Simulation summary

When triclinic Rh4SbTe3 [P1] is calculated with DFT (r2SCAN), the elastic shear modulus is 54 GPa and the tensile modulus is 140 GPa. We ran r²SCAN+U+rVV10 on orthorhombic MoOsScZnBa4O12 [Pmmn] and found that its elastic shear modulus is 83 GPa and its tensile modulus is 211 GPa. When rhombohedral MnSr2BaPHF4 [R3m] is calculated with DFT (r2SCAN), the elastic shear modulus is 31 GPa and the tensile modulus is 80 GPa. When rhombohedral RuFe3ZrSc [R3m] is calculated with DFT (PBEsol), the elastic shear modulus is 63 GPa and the tensile modulus is 168 GPa. We ran r²SCAN+U on monoclinic FeLi2O3 [C2/c] and found that its elastic shear modulus is 91 GPa and its tensile modulus is 218 GPa.